Computed values

YRu2Si2 in I4/mmm, (100) surface, 6.2 Å film
functional: WC
remark: doubtful: it includes the strain energy of another functional's geometry
surface energy: 2.42 J/m2